Calculated properties

According to r2SCAN+SOC, Pt$_2$W (001) in Cmcm (film thickness 11.3 Å) has an average DOS within approximately ±0.2 eV of the Fermi level of 0.510 states/eV per atom.

At the TM level, NiNbAs (100) in Pnma (film thickness 9.4 Å) shows an average DOS within approximately ±0.2 eV of the Fermi level of 0.680 states/eV per atom.

At the r2SCAN meta-GGA level, a (10-11) film of Ta2W3Mo2 (about 11 Å thick (on the ordered crystal's own axes), with Al for the outermost Ta) shows an average DOS within approximately ±0.2 eV of the Fermi level of 0.556 states/eV per atom.

At the DFT (PBEsol) level, Sc$_2$SiTe (10-10) in R-3m (film thickness 6.8 Å) shows an average DOS within approximately ±0.2 eV of the Fermi level of 0.878 states/eV per atom.

At the HSE06 hybrid DFT level, WTa$_2$ZrC$_4$ (11-20) in R3m (film thickness 4.7 Å) shows an average DOS within approximately ±0.2 eV of the Fermi level of 0.325 states/eV per atom.

According to HSE06 hybrid DFT, CuAg$_3$ (100) in P4/nmm (film thickness 5.7 Å) has an average DOS within approximately ±0.2 eV of the Fermi level of 0.256 states/eV per atom.

At the HSEsol level, CuNiPdLa$_2$ (010) in P2$_1$/m (film thickness 8.3 Å) shows an average DOS within approximately ±0.2 eV of the Fermi level of 0.549 states/eV per atom.

According to r2SCAN meta-GGA, ZrScTe in P4/nmm has an average DOS within approximately ±0.2 eV of the Fermi level of 0.645 states/eV per atom.

At the HSEsol level, the (001) surface of Fe2IrRh6 in C2/m (12.9 Å film) shows an average DOS within approximately ±0.2 eV of the Fermi level of 0.651 states/eV per atom, a spin polarization near E$_F$ of -5.72 % and a maximum local spin moment of 3.642 μ_B.

According to DFT (PBEsol), Zr$_3$MgN$_4$ in I4/mmm has an average DOS within approximately ±0.2 eV of the Fermi level of 0.219 states/eV per atom, a G$_{VRH}$ of 173.2 GPa, a Hill-averaged Young's modulus of 419.8 GPa, an elastic stiffness constant C$_{11}$ of 526.2 GPa, an elastic stiffness constant C$_{12}$ of 113.2 GPa and an elastic stiffness constant C$_{13}$ of 106.2 GPa.

According to HSE06 hybrid DFT, the (10-10) surface of LaY2In6 in P6/mmm (22.1 Å film) (remark: doubtful) has an average DOS within approximately ±0.2 eV of the Fermi level of 0.382 states/eV per atom.

At the DFT (PBEsol) level, a slab model of the (100) surface of MnCr$_5$ (film thickness ~13 Å, {100}-oriented with respect to the parent cubic axes, Mo in place of the outermost Cr) shows an average DOS within approximately ±0.2 eV of the Fermi level of 0.935 states/eV per atom.